With r2SCAN+rVV10, we obtain for Br8 Hg2 Pd1 Rb2 (space group C2/m, No. 12) a phonon cutoff frequency of 254 1/cm, a maximum ω_LO(Γ) of 254 1/cm, a DOS-weighted average phonon frequency ω_av of 95 1/cm, a Debye temperature from the first moment of the phonon density of states of 182 K, a width of the largest phonon bandgap of 42 1/cm and an energy of zero-point lattice vibrations of 17.7 meV/atom.
Calculations on SrAl2Sb2 (space group R-3m) with r2SCAN+rVV10 (remark: may be too low, without LO-TO splitting) yield a phonon cutoff frequency of 411 1/cm.
Calculations on B6 Co21 W2 (space group Fm-3m, No. 225) with DFT-r2SCAN yield a phonon cutoff frequency of 594 1/cm, a DOS-weighted average phonon frequency ω_av of 289 1/cm, a Debye temperature from the first moment of the phonon density of states of 554 K, a width of the largest phonon bandgap of 154 1/cm, an energy of zero-point lattice vibrations of 53.8 meV/atom and an isochoric specific heat capacity (298 K) of 0.362 J g⁻¹ K⁻¹.
With r2SCAN+rVV10, we obtain for Cl3 Er1 (space group C2/m, No. 12) a phonon cutoff frequency of 285 1/cm, a maximum ω_LO(Γ) of 282 1/cm, a DOS-weighted average phonon frequency ω_av of 157 1/cm, a Debye temperature from the first moment of the phonon density of states of 301 K, a width of the largest phonon bandgap of 77 1/cm and an energy of zero-point lattice vibrations of 29.2 meV/atom.
Calculations on Mo3 S4 (space group P-1, No. 2) with DFT-r2SCAN (remark: may be too low, without LO-TO splitting) yield a phonon cutoff frequency of 428 1/cm.
Calculations on Na2MoBr6 (space group R-3) with r2SCAN+U+rVV10 yield a phonon cutoff frequency of 259 1/cm, a maximum ω_LO(Γ) of 255 1/cm, a DOS-weighted average phonon frequency ω_av of 123 1/cm, a Debye temperature from the first moment of the phonon density of states of 235 K, a width of the largest phonon bandgap of 26 1/cm and an energy of zero-point lattice vibrations of 22.8 meV/atom.
Calculations on Ge2 Mn2 Th1 (space group I4/mmm, No. 139) with DFT-r2SCAN yield a phonon cutoff frequency of 256 1/cm, a DOS-weighted average phonon frequency ω_av of 161 1/cm, a Debye temperature from the first moment of the phonon density of states of 310 K, a width of the largest phonon bandgap of 0 1/cm, an energy of zero-point lattice vibrations of 30.0 meV/atom and an isochoric specific heat capacity (298 K) of 0.242 J g⁻¹ K⁻¹.
Calculations on ZnZrF6 (space group R-3) with DFT-r2SCAN yield a phonon cutoff frequency of 648 1/cm, a DOS-weighted average phonon frequency ω_av of 264 1/cm, a Debye temperature from the first moment of the phonon density of states of 506 K, a width of the largest phonon bandgap of 130 1/cm, an energy of zero-point lattice vibrations of 49.0 meV/atom and an isochoric specific heat capacity (298 K) of 0.627 J g⁻¹ K⁻¹.